GaW3N [Pm-3m, no. 221], ε_[001] = -1.2%, uniaxial by PET-OMat-S (machine-learned potential) → strain-induced change in total energy 3.275 meV/atom, uniaxial stress (+ tensile, − compressive) -6.229 GPa
GaAl2PAs2 [P3m1], +2.25% biaxial strain in the (0001) plane, other dimensions held by rSCAN → strain-induced change in total energy 13.10 meV/atom, ⟨σ∥⟩ (tension positive) 4.073 GPa
CdZnSn2O6 [R3], -1% uniaxial strain along [11-20] by PET-OMAD-S (machine-learned potential) → strain-induced change in total energy 0.627 meV/atom, uniaxial stress (+ tensile, − compressive) -1.637 GPa
In5PAs4 [I-4m2], +1.5% uniaxial strain along [110] by DFT (PBEsol) → strain-induced change in total energy 0.893 meV/atom, uniaxial stress (+ tensile, − compressive) 0.745 GPa
GaInO3 [R32, no. 155], biaxial ε∥ = -1.5%, (10-10) plane by DFT (PBE) → strain-induced change in total energy 4.642 meV/atom, ⟨σ∥⟩ (tension positive) -4.061 GPa
Ti2BaSrO6 [P4/mmm, no. 123], biaxial ε∥ = +2%, (001) plane by r²SCAN+D3(BJ) → strain-induced change in total energy 10.97 meV/atom, ⟨σ∥⟩ (tension positive) 6.913 GPa
CaNa2OF2 [P4/mmm, no. 123], ε_[001] = +0.5%, uniaxial by DFT (PBE) → strain-induced change in total energy 0.170 meV/atom, uniaxial stress (+ tensile, − compressive) 0.636 GPa
Ni4Co4Si3Ge [Pm, no. 6], ε_[010] = -1%, uniaxial by PET-OMat-S (machine-learned potential) → strain-induced change in total energy 0.672 meV/atom, uniaxial stress (+ tensile, − compressive) -2.001 GPa
AlIn2GaN4 [Cm], +1.5% shear strain between [010] and [100] by GFN1-xTB (tight binding) → strain-induced change in total energy 0.329 meV/atom, shear stress 0.478 GPa
L12 Ni3Fe, ε_[001] = +1.5%, uniaxial by WC (remark: doubtful: it includes the strain energy of another functional's geometry) → strain-induced change in total energy 1.190 meV/atom
GaScO3 [R3c, no. 161], -3% uniaxial deformation along [0001], cell otherwise fixed by DFT (PBEsol) → strain-induced change in total energy 8.062 meV/atom, uniaxial stress (+ tensile, − compressive) -7.696 GPa
V2TiZrO8 [C222, no. 21], ε_[100] = -1.5%, uniaxial by PET-OMat-S (machine-learned potential) → strain-induced change in total energy 1.176 meV/atom, uniaxial stress (+ tensile, − compressive) -2.033 GPa
Tl-1201 (TlCuBa2O5), +3% (001) biaxial strain, out-of-plane dimension fixed by MACE-MPA-0 (machine-learned potential) → strain-induced change in total energy 16.26 meV/atom, ⟨σ∥⟩ (tension positive) 4.970 GPa
Ce2CoAgIn [Pmc21], +2% biaxial strain in the (100) plane by MACE-MPA-0 (machine-learned potential) → strain-induced change in total energy 4.277 meV/atom, ⟨σ∥⟩ (tension positive) 1.475 GPa
Si2GeN4 [P1, no. 1], ε_[010] = +0.5%, uniaxial by PET-OMat-S (machine-learned potential) → strain-induced change in total energy 0.240 meV/atom, uniaxial stress (+ tensile, − compressive) 1.370 GPa
Zn2CdMgO4 [Cm, no. 8], biaxial ε∥ = -2%, (001) plane by MACE-MPA-0 (machine-learned potential) → strain-induced change in total energy 4.518 meV/atom, ⟨σ∥⟩ (tension positive) -2.763 GPa
MoWS4 [P-6m2, no. 187], biaxial ε∥ = +1%, (0001) plane by PET-OMat-S+D3(BJ) (machine-learned potential) → strain-induced change in total energy 2.833 meV/atom, ⟨σ∥⟩ (tension positive) 2.575 GPa
rutile GeO2 [P42/mnm], +3% biaxial strain in the (001) plane by DFT (PBE) → strain-induced change in total energy 14.02 meV/atom, ⟨σ∥⟩ (tension positive) 7.446 GPa
YbSi [Cmcm, no. 63], ε_[100] = -0.8%, uniaxial by MACE-MPA-0 (machine-learned potential) → strain-induced change in total energy 0.376 meV/atom, uniaxial stress (+ tensile, − compressive) -0.674 GPa
HgCd3Mg2Te6 [Cm, no. 8], biaxial ε∥ = +1%, (100) plane by MACE-MPA-0 (machine-learned potential) → strain-induced change in total energy 0.753 meV/atom, ⟨σ∥⟩ (tension positive) 0.332 GPa
Ta6NbC7 [Immm], -1% biaxial strain in the (010) plane by PET-OMat-S (machine-learned potential) → strain-induced change in total energy 5.301 meV/atom, ⟨σ∥⟩ (tension positive) -7.766 GPa
MoW3S2Se6 [Pm, no. 6], ε_[010] = +1.5%, uniaxial by PET-MAD-S 1.6+D3(BJ) (machine-learned potential) → strain-induced change in total energy 2.766 meV/atom, uniaxial stress (+ tensile, − compressive) 2.839 GPa
Cu2Li2NCl [Immm, no. 71], +1.5% (010) biaxial strain, out-of-plane dimension fixed by SevenNet-l3i5 (machine-learned potential) → strain-induced change in total energy 1.868 meV/atom, ⟨σ∥⟩ (tension positive) 1.210 GPa
CoPd2Ni [P4/mmm], +3% biaxial strain in the (110) plane by EAM (force field) → strain-induced change in total energy 18.68 meV/atom, ⟨σ∥⟩ (tension positive) 7.456 GPa